one Ar atom on suspended single-layer 1H-MoSe2 with one upper-face Se replaced by O
functional: rev-vdW-DF2 on r2SCAN+rVV10 geometries
remark: r2SCAN+rVV10 missed its lab check on the few such cases measured; bonds of the sheet break open; new bonds form within the sheet; assumes that the spin changes freely; partly strain, at r2SCAN+rVV10's lattice constant
ΔE‡ for permeation from the upper-side physisorbed minimum: 8.49 eV